Simulation summary

Calculations on the reaction MoO2Cl2 → MoOCl2* + O* at a full inhibitor layer of butanethiol (bound by BuSH → C4H9S* + ½ H2; 6.1 per nm²) on pristine W(110) (1.48 nm² supercell) with r2SCAN+rVV10 (remark: the inhibitors move aside, over an unknown barrier) yield a reacting Mo-O distance at the transition state of 2.24 Å, a reacting Mo-W distance at the transition state of 2.46 Å and a reacting O-W distance at the transition state of 2.02 Å.
Calculations on the reaction [C4H7O2]* + Mo(CO)6 → [C4H7O2]Mo(CO)5* + CO at a full inhibitor layer of butanoic acid (bound by nPrCOOH → C4H7O2* + ½ H2; 5.6 per nm²), less one molecule per cell, on clean TiN(100) (1.78 nm² supercell) with r2SCAN+rVV10 (remark: an unconfirmed saddle) yield a reacting Mo-O distance at the transition state of 2.79 Å and a reacting Mo-C distance at the transition state of 3.61 Å.
With r2SCAN+rVV10, we obtain for the reaction MoO2Cl2 → MoOCl2* + O* at a full inhibitor layer of aniline (bound by aniline → C6H6N* + H*; 2.7 per nm²), less one molecule per cell, on bare (010) surface plane of NiSi (Pnma indexing, shortest cell edge along b) (1.13 nm² supercell) (remark: the slab has a lower form) a reacting Mo-O distance at the transition state of 2.33 Å and a reacting O-Si distance at the transition state of 1.71 Å.
Calculations on the reaction [C6H5O]* + MoO2Cl2 → Cl* + [C6H5O]MoO2Cl at a full inhibitor layer of phenol (bound by phenol + OH* → C6H5O* + H2O; 4.1 per nm²) on amorphous SiO2 surface with an OH density of 4.1 nm⁻² (1.45 nm² supercell) with r2SCAN+rVV10 (remark: one patch of a glass that a learned potential made; the slab has a lower form) yield a reacting Mo-O distance at the transition state of 2.03 Å, a reacting Cl-Si distance at the transition state of 2.15 Å, a reacting Mo-Cl distance at the transition state of 2.68 Å and a reacting O-Si distance at the transition state of 2.14 Å.
With r2SCAN+rVV10, we obtain for the reaction MoO2Cl2 → MoO2Cl* + Cl* at a full inhibitor layer of butylphosphonic acid (bound by BuPO3H2 → PC4H10O3* + H*; 2.8 per nm²) on wurtzite CoO(0001) with 5.7 bridging OH per nm² (a model of native cobalt oxide) (1.40 nm² supercell) a reacting Mo-O distance at the transition state of 2.52 Å, a reacting Cl-Co distance at the transition state of 4.16 Å and a reacting Mo-Cl distance at the transition state of 2.47 Å.
Calculations on the reaction MoO2Cl2 → MoOCl2* + O* at a full inhibitor layer of 1-octanethiol (bound by OctSH → C8H17S* + ½ H2; 5.9 per nm²), less one molecule per cell, on pristine Mo(110) (1.54 nm² supercell) with r2SCAN+rVV10 (remark: the inhibitors move aside, over an unknown barrier; the reference layer relaxed to a lower form) yield a reacting Mo-O distance at the transition state (shorter of two) of 2.04 Å, a reacting Mo-O distance at the transition state (longer of two) of 2.56 Å and a reacting Mo-Mo distance at the transition state of 2.58 Å.
Calculations on the reaction [C2H3O2]* + MoO2Cl2 → Cl* + [C2H3O2]MoO2Cl* at a full inhibitor layer of acetic acid (bound by AcOH → C2H3O2* + ½ H2; 7.2 per nm²) on bare Pt(111) (1.67 nm² cell) with r2SCAN+rVV10 yield a reacting Mo-O distance at the transition state of 1.95 Å, a reacting Mo-Cl distance at the transition state of 3.13 Å, a reacting Cl-Pt distance at the transition state of 3.36 Å and a reacting O-Pt distance at the transition state of 3.92 Å.